Computed values

[HSE06-D3//r2SCAN+rVV10] SiF2 on the hydroxylated (0001) face of alpha-phase Al2O3 bearing 15.3 bridging OH nm⁻², molecular adsorption, coverage 0.73 nm⁻² (remark: not checked against measurements): adsorption energy E_ads (negative = exothermic) = -1.56 eV
[HSE06-D3//r2SCAN+rVV10] CF3COOH adsorbed on hydroxylated anatase TiO2(001), with 4.7 terminal OH per nm², coverage 0.78 per nm², intact (remark: not checked against measurements; the real surface's reconstruction is left out): adsorption energy E_ads (negative = exothermic) = -0.92 eV
[r2SCAN+rVV10//rev-vdW-DF2] RhH(CO)4 on Rh(111) (remark: the same calculation in rev-vdW-DF2 missed its lab check; a bond is so stretched that an adsorbate may be little more than its pieces; some starts fell apart, so it may be short-lived; the slab's lower magnetic state isn't used): E_ads (negative if bound) = -4.40 eV, ΔE_form (ref. Rh(s), CH4(g), H2O(g), H2(g)) = 5.43 eV
[r2SCAN+rVV10//rev-vdW-DF2] SiF2I2 adsorbed on Si-terminated IrSi(011) (axes b < a < c) (remark: the same calculation in rev-vdW-DF2 missed its lab check): E_ads (negative if bound) = -0.71 eV, E_f (vs. HF(g), SiH4(g), HI(g), H2(g)) = -4.70 eV
[r2SCAN+rVV10] AlMe2(OiPr) adsorbed on Si(100)-(2×1), with one H on each dimer atom, molecular adsorption, coverage 0.85 nm⁻² (remark: not checked against measurements; counts from the monomer, though the vapour can be largely dimers; at best metastable, as a reacted form is lower in r2SCAN+rVV10): adsorption energy E_ads (negative = exothermic) = -0.56 eV
[RPBE-D3//r2SCAN+rVV10] H2S on fluorinated r-GeO2(110) with terminal and bridging F densities of 5.6 and 5.6 nm⁻², molecular adsorption, coverage 0.93 nm⁻² (remark: not checked against measurements; depends on the slab's thickness): adsorption energy E_ads (negative = exothermic) = -0.33 eV
[optB88-vdW//rev-vdW-DF2] POF3 on Mo(110) (remark: the same calculation in rev-vdW-DF2 missed its lab check): E_ads (negative if bound) = -1.79 eV, E_f (vs. H2O(g), PH3(g), HF(g), H2(g)) = -3.70 eV
[r2SCAN+rVV10//rev-vdW-DF2] N2 adsorbed on W(110) (remark: the same calculation in rev-vdW-DF2 missed its lab check): E_ads (negative if bound) = -2.02 eV, formation energy referenced to gas-phase NH3 and H2 = -0.03 eV
[RPBE-D3//r2SCAN+rVV10] CO adsorbed on bare GaN(10-10), coverage 1.01 per nm², intact (remark: not checked against measurements): adsorption energy E_ads (negative = exothermic) = -0.58 eV
[RPA+rSE@PBEsol//r2SCAN+rVV10] NH3 adsorbed on the hydroxylated (10-10) surface of wurtzite ZnO carrying 3.0 terminal OH, 3.0 bridging OH and 3.0 H2O per nm², molecular adsorption, coverage 0.75 nm⁻² (remark: not checked against measurements): adsorption energy E_ads (negative = exothermic) = -0.48 eV
[HSE06-D3//r2SCAN+rVV10] Ga(NEt2)3 adsorbed on α-cristobalite SiO2(101) with 4.9 single silanols per nm², coverage 0.61 per nm², intact (remark: the same calculation in r2SCAN+rVV10 missed its lab check; counts from the monomer, though the vapour can be largely dimers; at best metastable, as a reacted form is lower in r2SCAN+rVV10): adsorption energy E_ads (negative = exothermic) = -1.34 eV
[RPBE//rev-vdW-DF2] SiO adsorbed on Si-terminated TaSi2(10-12) (remark: the same calculation in rev-vdW-DF2 missed its lab check): E_ads (negative if bound) = -2.04 eV, formation energy E_f with respect to gaseous H2O, SiH4 and H2 = -0.69 eV
[r2SCAN+rVV10//rev-vdW-DF2] adsorbed SiO on Al/Ni-terminated NiAl(110) (remark: the same calculation in rev-vdW-DF2 missed its lab check): E_ads (negative if bound) = -2.62 eV, formation energy E_f with respect to gaseous H2O, SiH4 and H2 = -0.87 eV
[rev-vdW-DF2//r2SCAN+rVV10] AlCl3 on F/H-terminated AlN(10-10) (one F atop every surface Al, one H atop every surface N), molecular adsorption, coverage 1.08 nm⁻² (remark: not checked against measurements; counts from the monomer, though the vapour can be largely dimers): adsorption energy E_ads (negative = exothermic) = -1.15 eV
[optB88-vdW//rev-vdW-DF2] atom of fluorine bound to the aluminum-terminated (100) face of RuAl already covered with 7.4 carbon atoms per square nanometer, in-plane cell area 1.07 nm² (remark: the same calculation in rev-vdW-DF2 missed its lab check on clean surfaces; the surface itself rearranges; the layer rearranges into a lower form than its reference; the layer has a lower arrangement that the search missed; the search may have missed a lower arrangement of the layer): E_ads (negative if bound) = -5.88 eV, adsorption energy difference from the bare surface (positive if weaker) = 0.08 eV
[vdW-DF2] B2H6 adsorbed on TiN(111) terminated by a NH monolayer that continues the N sublattice, molecular adsorption, coverage 1.08 nm⁻² (remark: not checked against measurements; an idealized termination): adsorption energy E_ads (negative = exothermic) = -0.27 eV